Calculations on Sn$_{2}$Si$_{5}$CGe$_{6}$ (space group P1) with DFT-r2SCAN yield a cell parameter a of 3.905 Å, a b-axis lattice constant of 8.789 Å and a length of lattice vector c of 9.555 Å.
Calculations on Mn$_{2}$Ir$_{2}$Ni$_{5}$ (space group C2/m) with DFT-PBEsol yield a formation enthalpy of -0.05 eV atom⁻¹.
With vdW-DF3-opt1, we obtain for the (001) surface of W2Mo5 (space group I4/mmm) (11.0 Å film) (remark: doubtful) a mean density of states in a window of roughly ±0.2 eV centred on E$_{F}$ of 0.863 states/eV per atom.
Calculations on Mn substituting for Si in Ta2Si (space group I4/mcm) (1 in 8) with PET-OMat-S (machine-learned potential) yield an energy of substitution of 1.17 eV.
With r2SCAN+D3(BJ), we obtain for a Mg-for-Ti substitution (Mg$_{Ti}$) (site 1 of 3) in NbTi$_{5}$C$_{6}$ (space group P$\bar{3}$m1) (1 in 20) a mean density of states in a window of roughly ±0.4 eV centred on E$_{F}$ of 0.189 states/eV per atom.
Calculations on the Pd$_{5}$Au$_{4}$Bi(110) surface (space group P4/mmm) (9.5 Å film) with HISS yield a theoretical energy band gap of 0.00 eV.
Calculations on AgAl$_{3}$As$_{2}$Te$_{2}$ (space group P$\bar{4}$m2) with DFT-r2SCAN yield a theoretical width of the largest electronic gap close to E$_{F}$ of 1.189 eV and a theoretical occupied-unoccupied gap of 1.189 eV.
With DFT-HSE06, we obtain for MgGeSn$_{2}$O$_{6}$ (space group R3) a theoretical width of the largest electronic gap close to E$_{F}$ of 3.071 eV and a theoretical occupied-unoccupied gap of 3.071 eV.
With rMS-RPBEl, we obtain for a Mg-for-Bi substitution (Mg$_{Bi}$) (site 2 of 2) in Pd$_{3}$Bi (space group Pmma) (1 in 8) an energy of substitution of -0.98 eV.
With optB88-vdW, we obtain for a thin (100)-oriented layer of Sc$_{2}$Pt$_{2}$Ga (about 8 Å thick (on the ordered crystal's own axes)) a mean density of states in a window of roughly ±0.2 eV centred on E$_{F}$ of 0.770 states/eV per atom.
Calculations on the (001) surface of ZrPdIn2 (space group Cmcm) (10.4 Å film) with MS1 (remark: doubtful: it includes the strain energy of another functional's geometry) yield a specific surface energy of 1.52 J m⁻².
Calculations on the (110) surface of Rh4CoNi5 (space group C2/m) (10.5 Å film) with DFT-HSE06 yield a theoretical energy band gap of 0.00 eV.
With DFT (LDA), we obtain for the Rb$_{2}$HOBr(100) surface (space group P2$_{1}$/m) (13.1 Å film) (remark: doubtful: it includes the strain energy of another functional's geometry) a specific surface energy of 0.24 J m⁻².
Calculations on Mn substituting for Mg (next to 10 Al and 2 Mg) in Mg3Al13 (space group Amm2) (1 in 6) with HSE12 yield a mean density of states in a window of roughly ±0.4 eV centred on E$_{F}$ of 0.299 states/eV per atom, a spin polarisation near the Fermi level of 2.21 %, a net spin magnetic moment per cell of 3.867 Bohr magnetons and a maximum site-projected spin moment of 4.290 Bohr magnetons.
With mBEEF, we obtain for In$_{2}$VFCl$_{4}$ (space group P4/mmm) a theoretical energy band gap of 0.00 eV.
Calculations on a neutral Sr interstitial in Sr2HfIrO6 (space group C2/m) (30-atom cell, from the pure elements) with DFT-r2SCAN yield a ΔE$_{f}$ of 2.23 eV.
Calculations on Ti$_{4}$RuPd (space group P4/mmm) with DFT-r2SCAN yield an atomic volume of 15.5 A^3/atom.
With HISS, we obtain for the RhCo$_{2}$Pt(100) surface (space group I$\bar{4}$m2) (5.5 Å film) a work function φ of 4.51 eV.
With HSEsol, we obtain for a thin (001)-oriented layer of sodium metathioantimonite (NaSbS$_{2}$) (about 11 Å thick, with Li for the outermost Na) an ionization potential (IP) of 5.33 eV.
With MACE-MPA-0+D3(BJ) (machine-learned potential), we obtain for an As-for-O substitution (As$_{O}$) (2-fold site) in copper(II) metasilicate (CuSiO$_{3}$) (space group Pmma) (1 in 24) (remark: not the ground state) an energy of substitution of 5.58 eV.
With PET-MAD-S 1.6 (machine-learned potential), we obtain for a neutral La vacancy in La2Pd3Zn6 (space group P31m) (33-atom cell, from the pure elements) a ΔE$_{f}$ of 3.43 eV.
With DFT-r2SCAN, we obtain for the Mg$_{4}$IrPtIn$_{2}$(11$\bar{2}$0) surface (space group P$\bar{6}$m2) (9.2 Å film) (remark: doubtful) a mean density of states in a window of roughly ±0.2 eV centred on E$_{F}$ of 0.472 states/eV per atom.
Calculations on Sr$_{2}$HgAsSb (space group Cmc2$_{1}$) with DFT-HSE06 yield a theoretical energy band gap of 0.43 eV.
With MACE-MPA-0 (machine-learned potential), we obtain for CaCr$_{2}$B$_{6}$ (space group Immm) an atomic volume of 9.2 A^3/atom.
With DFT-HSE06, we obtain for Ti substituting for P in Ag3PSe4 (space group Pmn21) (1 in 4) a theoretical width of the largest electronic gap close to E$_{F}$ of 1.482 eV and a theoretical occupied-unoccupied gap of 0.000 eV.
Calculations on the BaFe$_{2}$Si$_{2}$(101) surface (space group I4/mmm) (3.8 Å film) with HISS yield a mean density of states in a window of roughly ±0.2 eV centred on E$_{F}$ of 0.316 states/eV per atom and a maximum site-projected spin moment of 2.773 Bohr magnetons.
With HISS, we obtain for a Hf-for-Zr substitution (Hf$_{Zr}$) (next to 3 Mg, 3 Sc and 6 Zr) in Mg$_{3}$ScZr$_{2}$ (space group C2/m) (1 in 12) a mean density of states in a window of roughly ±0.4 eV centred on E$_{F}$ of 0.709 states/eV per atom.
With DFT-PBEsol, we obtain for the (100) surface of FePt4Ni3 (space group I4/mmm) (9.5 Å film) a work function φ of 5.34 eV.
Calculations on a Nb-for-Zr substitution (Nb$_{Zr}$) in ZrInSeS (space group R3m) (1 in 7) with DFT-PBEsol yield a cell parameter a of 3.561 Å, a length of lattice vector c of 24.35 Å, an average distance from the impurity site to the 6 nearest atoms of 2.579 Å and a ΔV$_{atom}$/V$_{atom}$ of -1.392 %.
Calculations on MoCo$_{3}$Si$_{3}$Ge (space group P1) with rMS-RPBEl yield a theoretical energy band gap of 0.00 eV.
Calculations on a neutral Pd-on-Fe antisite defect (Pd$_{Fe}$) in Fe$_{2}$Pd$_{6}$Au (space group Fmmm) (27-atom cell) with r2SCAN+rVV10 yield a mean density of states in a window of roughly ±0.4 eV centred on E$_{F}$ of 0.683 states/eV per atom, a spin polarisation near the Fermi level of -47.78 % and a maximum site-projected spin moment of 3.561 Bohr magnetons.
With MACE-MPA-0 (machine-learned potential), we obtain for the (11-20) surface of ZrTiNi2Ge2 (space group R3m) (4.0 Å film) a specific surface energy of 1.76 J m⁻².